Simulation summary

| crystal | space group | system | method | remark | energy difference ΔE with respect to the R3m ordered configuration [meV/atom] |
|---|---|---|---|---|---|
| Be3ZnTe3S | Ima2 | - | PBEsol+D3(BJ) | doubtful: it includes the strain energy of another functional's geometry | 5.130 |
| rhombohedral Ca₃Ni₇SiGe | R3̄m | 0% unlike-species pairs, R3̄m ordering | PET-OMat-S (machine-learned potential) | - | -2.692 |